Calculations on the aqueous cleavage of the Ge-S bond of Ge(OH)3-SGeH3 (a cluster model of sulfur-passivated germanium) by water (associative mechanism, in pure water, 3 extra water molecules treated explicitly) with PBE0-D3(BJ)/SMD//B3LYP-D4 (remark: this method missed its lab check; the change with temperature is unreliable) yield a log10 of the per-bond transition state theory rate in s⁻¹ at 80 °C in pure H2O of -0.9 and a log10 of the per-bond transition state theory rate in s⁻¹ at 160 °C in pure H2O of -0.3. Calculations on the CoSi(100) surface reaction SiClN(C(CH3)(NCH(CH3)2))(CH(CH3)2) → iPr-amd + SiCl (Co/Si termination, all species adsorbed) (iPr-amd: N,N'-diisopropylacetamidinate) with optB88-vdW//rev-vdW-DF2 (remark: the same calculation in rev-vdW-DF2 missed its lab check) yield an energy barrier for the surface reaction from the adsorbed initial state of 0.10 eV. With HSE06, we obtain for Sn on La's site in hexagonal La2O3 (P-3m1) (in its lowest form at each charge) (remark: not checked against measurements) a minimum eigenvalue of the elastic dipole tensor P(q = -1), electron chemical potential at the VBM (positive for a defect that expands the host) of 1.2 eV, a P2 (principal elastic dipole components ordered P1 ≤ P2 ≤ P3, positive = expansive), q = -1, EF = E_VBM of 3.0 eV and a P1 in the -1 charge state for EF = Ev (elastic dipole principal values ordered P1 ≥ P2 ≥ P3, positive for dilatation of the crystal) of 3.0 eV. Calculations on the gas-phase DEA channel GeF(OH)2 + e⁻ → GeF(OH) + OH⁻ with B2GP-PLYP-D3(BJ)//ωB97X-D3(BJ) (remark: not checked against measurements) yield a thermochemical onset at 0 K of 0.24 eV. With B2GP-PLYP-D3(BJ)//ωB97X-D3(BJ), we obtain for the dissociative ionization channel Ca(allyl)(g) + e⁻ → Ca(g) + allyl⁺(g) + 2 e⁻ (remark: not checked against measurements) a thermochemical onset at 0 K of 9.44 eV. Calculations on Ni2Si (Pnma) (0.2 at.% excess Si) with PBEsol + transition-state theory with r²SCAN vibrations (remark: the same calculation in r2SCAN missed its lab check on diffusion in compounds; a lower path may exist) yield an Ea of Si net-transport diffusivity (not tracer) at 300 °C, ∥ c of 1.35 eV, a log10 of the mass-transport (non-tracer) diffusion coefficient of Si along the c axis in cm²/s at 100 °C of -24.2, a log10 of the mass-transport (non-tracer) diffusion coefficient of Si along the c axis in cm²/s at 300 °C of -17.5 and a log10 of the mass-transport (non-tracer) diffusion coefficient of Si along the c axis in cm²/s at 400 °C of -15.8. Calculations on a free-standing (100) film of 8 cation layers cut from tetragonal (P42/nmc) HfO2 (indexed on a 3.6 × 3.6 × 5.2 Å cell, with 3 HCl taken up on each face per 37 Å² cell) with one-shot HSE06 on r²SCAN+rVV10 orbitals and geometries (remark: not checked against measurements; rough, as the bare film leaves this phase) yield a ΔE_ads per HCl vs. the bare slab (exothermic if negative) of -1.089 eV. Calculations on the reaction Hf(NMe2)4 → C8H23HfN4* + H* (by C-H scission; Hf(NMe2)4 = tetrakis(dimethylamido)hafnium) at a full inhibitor layer of 1,3-dimethylimidazol-2-ylidene (bound by IMe → C5H7N2* + ½ H2; 3.8 per nm²) on clean Ru(0001) surface (cell footprint 1.57 nm², gas pressure set to 10 Pa) with transition-state theory on optB88-vdW//r²SCAN+rVV10 (remark: not checked against measurements; a higher saddle may lie on the way; with estimated vibrations) yield an Arrhenius Ea of the reaction from the adsorbed state at 250 °C of 2.85 eV, a log k (base 10, k in s⁻¹) for the surface reaction from the adsorbed state at 250 °C of -18.9 and a log10 of the reactive sticking coefficient at 250 °C of -30.7.